DFT results

the learned potential PET-OMATPES, at its own relaxed structure and not DFT's gives Na2NiAuO4 in P2/m a volume V after geometry optimisation with a machine-learned force field of 11.64 Å^3/atom, a MLFF-predicted E_form after MLFF relaxation of -1.059 eV per atom and a ΔE_MLIP vs. competing phases (all phases MLIP-relaxed) of 93 meV/atom.

the learned potential PET-MAD, at its own relaxed structure and not DFT's predicts that Ag6KF3 in R-3m has a volume V after geometry optimisation with a machine-learned force field of 17.99 Å^3/atom, a MLFF-predicted E_form after MLFF relaxation of -1.061 eV per atom and a ΔE_MLIP vs. competing phases (all phases MLIP-relaxed) of 40 meV/atom.

the learned potential PET-MAD, at its own relaxed structure and not DFT's predicts that Hf3PaThP5 in R3m has a volume V after geometry optimisation with a machine-learned force field of 19.94 Å^3/atom, a MLFF-predicted E_form after MLFF relaxation of -1.489 eV per atom and a ΔE_MLIP vs. competing phases (all phases MLIP-relaxed) of 62 meV/atom.

the learned potential PET-MAD, at its own relaxed structure and not DFT's gives Y2Pt3Si in P21/m a volume V after geometry optimisation with a machine-learned force field of 19.33 Å^3/atom, a MLFF-predicted E_form after MLFF relaxation of -1.262 eV per atom and a ΔE_MLIP vs. competing phases (all phases MLIP-relaxed) of 30 meV/atom.

the learned potential PET-MAD, at its own relaxed structure and not DFT's gives Ta7WBTe in Cmcm a volume V after geometry optimisation with a machine-learned force field of 17.54 Å^3/atom, a MLFF-predicted E_form after MLFF relaxation of -0.223 eV per atom and a ΔE_MLIP vs. competing phases (all phases MLIP-relaxed) of 67 meV/atom.

the learned potential PET-MAD, at its own relaxed structure and not DFT's gives Zr2Na2S5 in Pmm2 a volume V after geometry optimisation with a machine-learned force field of 23.34 Å^3/atom, a MLFF-predicted E_form after MLFF relaxation of -1.666 eV per atom and a ΔE_MLIP vs. competing phases (all phases MLIP-relaxed) of 85 meV/atom.

the learned potential PET-MAD, at its own relaxed structure and not DFT's gives PaThCuO5 in R3m a volume V after geometry optimisation with a machine-learned force field of 16.10 Å^3/atom, a MLFF-predicted E_form after MLFF relaxation of -3.154 eV per atom and a ΔE_MLIP vs. competing phases (all phases MLIP-relaxed) of 192 meV/atom.